1. S2 Se1 Zn3 [P3m1], +3.6% biaxial (0001) strain at constant perpendicular cell length: HSE06@PBE calculated bandgap 2.3 eV